Computed values

- Be₂Zn₄S₂Te₃Se (C2, #5): r2SCAN+D3(BJ) (remark: doubtful: it includes the strain energy of another functional's geometry) energy of mixing from BeZn2SSe2 and BeZn2STe2 in the Imm2 structure 7.937 meV/atom
- BeZn2STeSe (C2): DFT (LDA) (remark: doubtful: it includes the strain energy of another functional's geometry) energy of mixing from BeZn2SSe2 and BeZn2STe2 in the Imm2 structure 8.522 meV/atom